With rev-vdW-DF2, we obtain for CH2CNH on the (111) surface of copper (remark: this method missed its lab check) an adsorption energy (negative if bound) of -0.78 eV and a formation energy (against CH4(g), NH3(g) and H2(g)) of 3.52 eV.
Calculations on atomic Cl adsorbed on Ni-terminated δ-Ni2Si(100) (axes b < a < c) with r2SCAN+rVV10//rev-vdW-DF2 (remark: the same calculation in rev-vdW-DF2 missed its lab check) yield an adsorption energy (negative if bound) of -3.69 eV and a formation energy (against HCl(g) and H2(g)) of -1.42 eV.
Calculations on the CH2CH2CH2CHCH ring adsorbed on Rh(111) with optB88-vdW//rev-vdW-DF2 (remark: the same calculation in rev-vdW-DF2 missed its lab check) yield an adsorption energy (negative if bound) of -1.46 eV and a formation energy (against CH4(g) and H2(g)) of 3.35 eV.
With optB88-vdW//rev-vdW-DF2, we obtain for Mo(CO)6 on Si-terminated tetragonal MoSi2(112) in the presence of preadsorbed molybdenum (19.4 × 10¹⁴ atoms/cm²) (slab cell with a surface area of 1.65 nm²) (remark: the same calculation in rev-vdW-DF2 missed its lab check on clean surfaces; an adsorbed state may be short-lived) an adsorption energy (negative if bound) of -4.94 eV.
With rev-vdW-DF2, we obtain for SiH2Cl2 on the (110) surface of molybdenum (remark: this method missed its lab check; some starts fell apart, so it may be short-lived) an adsorption energy (negative if bound) of -2.57 eV and a formation energy (against HCl(g), SiH4(g) and H2(g)) of -4.17 eV.
With optB88-vdW//rev-vdW-DF2, we obtain for adsorbed Ir(CH2CHCH2)(CO)3 on Ir(211) with preadsorbed H at 5.5 atoms/nm² (slab cell with a surface area of 1.82 nm²) (remark: the same calculation in rev-vdW-DF2 missed its lab check on clean surfaces; an adsorbed state may be short-lived; only a state on top of the layer, and a chemisorbed one may have been missed; it may split as it lands) an adsorption energy (negative if bound) of -0.67 eV.
With HSE06-D3//r2SCAN+rVV10, we obtain for MeOH adsorbed on fluorinated rutile SnO2(110), with 4.7 terminal F and 4.7 bridging F per nm² (molecular adsorbate, areal density 0.78 nm⁻²) (remark: not checked against measurements; depends on the slab's thickness) an adsorption energy (negative if bound) of -0.72 eV.
With optB88-vdW//rev-vdW-DF2, we obtain for SiCl2I2 adsorbed on Si-terminated ZrSi2(021) (axes c < a < b) (remark: the same calculation in rev-vdW-DF2 missed its lab check) an adsorption energy (negative if bound) of -0.79 eV and a formation energy (against HCl(g), SiH4(g), HI(g) and H2(g)) of -3.74 eV.
With r2SCAN+rVV10, we obtain for Mo(NtBu)2(NMe2)2 adsorbed on amorphous SiO2 with 2.1 OSiMe3 and 2.1 OH per nm² (molecular adsorbate, areal density 0.69 nm⁻²) (remark: not checked against measurements; one small patch, and a learned potential made the glass; the surface is metastable, as it has a lower form) an adsorption energy (negative if bound) of -0.99 eV.
Calculations on BuSH adsorbed on bare Ge(100), with buckled dimers (p(2×2)) (molecular adsorbate, areal density 0.78 nm⁻²) with ωB97M-V//r2SCAN+rVV10 (remark: the same calculation in r2SCAN+rVV10 missed its lab check) yield an adsorption energy (negative if bound) of -1.39 eV.
With HSE06-D3//r2SCAN+rVV10, we obtain for Mo(NtBu)2(NMe2)2 adsorbed on hydroxylated monoclinic HfO2(-111), with 2.3 terminal OH and 2.3 bridging OH per nm² (molecular adsorbate, areal density 0.57 nm⁻²) (remark: not checked against measurements) an adsorption energy (negative if bound) of -2.13 eV.
Calculations on PH3 on Si(100)(2×1) with a single OH and a single H on each dimer, the OH groups aligned on one side of the row (molecular adsorbate, areal density 0.85 nm⁻²) with RPA+rSE@PBEsol//r2SCAN+rVV10 (remark: not checked against measurements) yield an adsorption energy (negative if bound) of -0.34 eV.
With r2SCAN+rVV10, we obtain for atomic H adsorbed on Si0.5Ge0.5(100)-(2×1), with one H on each dimer atom (at an adsorbate coverage of 0.82 per square nanometre) (remark: not checked against measurements; one random arrangement of the alloy; a bond of the surface opens) an adsorption energy (negative if bound) of -1.48 eV and an adsorption energy (against half a free H2 molecule) of 0.85 eV.
With RPBE-D3//r2SCAN+rVV10, we obtain for the SnCl4/α-Al2O3(0001) adsorption system, fluorinated surface with 15.3 bridging fluorine atoms/nm² (molecular adsorbate, areal density 0.73 nm⁻²) (remark: not checked against measurements) an adsorption energy (negative if bound) of -0.36 eV.
With ωB97M-V//r2SCAN+rVV10, we obtain for W(NtBu)2(NMe2)2 adsorbed on β-Si3N4(0001) with 6.0 NH2 and 6.0 NH per nm² (molecular adsorbate, areal density 0.67 nm⁻²) (remark: not checked against measurements) an adsorption energy (negative if bound) of -0.90 eV.
With HSE06-D3//r2SCAN+rVV10, we obtain for AlMe2Cl adsorbed on bare anatase TiO2(101) (molecular adsorbate, areal density 0.86 nm⁻²) (remark: not checked against measurements; counts from the monomer, though the vapour can be largely dimers) an adsorption energy (negative if bound) of -2.24 eV.